Q: What does PBE0-D3(BJ) give for gaseous PCl2?
A: The distance from the central P to the ligand Cl atom is 2.034 Å, the IAO partial charge of the central P atom is 0.42 e and the Bader partial charge on the P centre is 1.13 e.

Task: estimate the ωB97X-D3(BJ) result for gaseous PCl4⁺ (singlet, cation of: phosphorus tetrachloride).
Answer: central atom–ligand distance d(P–Cl) 1.938 Å and Cl-P-Cl bond angle 109 deg